Q: What does B3LYP-D4/C-PCM give for the third transition state in the aqueous cleavage of the Y-O bond of Y(OH)2(H2O)-OSi(OH)3 (a cluster model of a silicate of Y) by HF2⁻ (3 further explicit waters, etchant at 1 mol/L, a path on which the metal first binds the new group; at this point: 2 H transfers)?
A: The length of the Y–O bond to the leaving group is 2.440 Å and the magnitude of the imaginary frequency ν‡ is 878 cm^-1.